First-principles data

Within RPBE, the Mn–vacancy pair moving on the Ru sublattice in hcp ruthenium (P63/mmc) (path: the lowest for long-range travel) is found to have a diffusion barrier of 1.95 eV.
Within ωB97M-V/SMD//B3LYP-D4 with no outer waters, Ni(C2H4NO2)(H2O)4⁺ (aq) (octahedral, triplet, ligand bound by 1 O on N and 1 carbonyl O, protonated at amide N; ligand, in any protonation state: acetohydroxamate) (remark: a structure keeps a stray imaginary mode) is found to have a Ni IAO atomic charge of 1.38 e, an intrinsic atomic orbital charge on the acetohydroxamate ligand of -0.72 e, an average net charge per water ligand from IAO population analysis of 0.09 e, a most positive H atomic charge (IAO) of 0.434 e and an atomic spin population of nickel of 1.77.
The reaction CoCp2 → Co(C5H5)* + C5H5* (CoCp2 = bis(cyclopentadienyl)cobalt) at a full inhibitor layer of acetylacetone (enol) (bound by Hacac → C5H7O2* + ½ H2; 2.7 per nm²), less one molecule per cell, on bare (111) face of copper (1.48 nm² cell) was studied in r2SCAN+rVV10 (remark: not checked against measurements; an unconfirmed saddle; the inhibitors move aside, over an unknown barrier), where its transition-state energy relative to the separated reactants equals 0.52 eV, its Ea from the adsorbed state equals 1.58 eV and its ΔE‡ shift of the TS level by the inhibitor (inhibited − uninhibited, best site on each) equals 0.37 eV.
Within rev-vdW-DF2, a single Cu adatom on β-Si3N4(0001) with 6.0 Si-H and 6.0 NH per nm² (unreacted with the surface) (remark: the same calculation in r2SCAN+rVV10 missed its lab check) is found to have a binding energy relative to the free atom (positive = bound) of 0.59 eV.